Task: estimate the rev-vdW-DF2//r2SCAN+rVV10 result for the reaction O-H* + HfCp2Me2 → O-Hf(C5H5)Me2* + CpH (HfCp2Me2 = bis(cyclopentadienyl)dimethylhafnium) at a full inhibitor layer of acetic acid (bound by AcOH + OH* → C2H3O2* + H2O; 6.7 per nm²), less one molecule per cell, on amorphous HfO2 film surface with an areal OH density of 6.7/nm² (1.19 nm² cell) (remark: not checked against measurements; a surface atom is drawn up, over an unknown barrier; from a constrained structure, not a true saddle; one patch of a glass that a learned potential made).
Answer: transition-state energy (relative to the separated reactants) 1.87 eV, activation barrier (from the adsorbed state) 2.50 eV and shift of the transition-state energy by the inhibitor (inhibited less uninhibited surface, each at its best site) 1.64 eV

Task: estimate the HSE06-D3(BJ)//r2SCAN+rVV10 result for the reaction [C4H12NSi]* + Ru(cymene)(chd) → [C4H12NSi]Ru(cymene)* + chd (Ru(cymene)(chd) = (1,3-cyclohexadiene)(p-cymene)ruthenium) at a full inhibitor layer of bis(dimethylamino)dimethylsilane (bound by SiMe2(NMe2)2 + H* → SiC4H12N* + C2H7N; 2.1 per nm²), less one molecule per cell, on amorphous SiO2 film surface with an areal OH density of 4.1/nm² (1.45 nm² cell) (remark: not checked against measurements; from a constrained structure, not a true saddle; one patch of a glass that a learned potential made; the reference layer relaxed to a lower form; the slab has a lower form; the true top may be higher).
Answer: transition-state energy (relative to the separated reactants) 1.84 eV and activation barrier (from the adsorbed state) 2.87 eV

Q: What does rev-vdW-DF2//r2SCAN+rVV10 give for the reaction N-H* + Ru(EtCp)2 → N-Ru(EtCp)* + EtCpH (Ru(EtCp)2 = bis(ethylcyclopentadienyl)ruthenium) at a full inhibitor layer of butyltrihydroxysilane (bound by Si(nBu)(OH)3 + NH2* → SiC4H11O3* + NH3; 3.4 per nm²), less one molecule per cell, on a-Si3N4 surface bearing 4.3 NH2 groups and 4.3 NH groups per nm² (1.16 nm² cell) (remark: not checked against measurements; an unconfirmed saddle; its edge-sharing tetrahedra may be unusually reactive; one patch of a glass that a learned potential made; the reference layer relaxed to a lower form; the slab has a lower form)?
A: The transition-state energy (relative to the separated reactants) is 2.42 eV, the activation barrier (from the adsorbed state) is 3.61 eV and the shift of the transition-state energy by the inhibitor (inhibited less uninhibited surface, each at its best site) is 0.80 eV.

Task: estimate the rev-vdW-DF2//r2SCAN+rVV10 result for the reaction MoCl5 → MoCl4* + Cl* at a full inhibitor layer of 3-hexyne (bound by hexyne → C6H9* + ½ H2; 3.2 per nm²) on clean ruthenium (0001) surface (1.57 nm² cell) (remark: not checked against measurements; an unconfirmed saddle).
Answer: transition-state energy (relative to the separated reactants) -0.55 eV and shift of the transition-state energy by the inhibitor (inhibited less uninhibited surface, each at its best site) 4.53 eV